Computed values

HSE gives Gd on B's site in Al7BN8 (Cm) (an ordered alloy) (remark: this charge state isn't settled) a shortest Gd–N bond length, q = 0 of 2.22 Å, an off-centre displacement of the Gd atom at charge 0 of 0.17 Å, a shortest Gd–N bond length, q = -2 of 2.20 Å and an off-centre displacement of the Gd atom at charge -2 of 0.14 Å.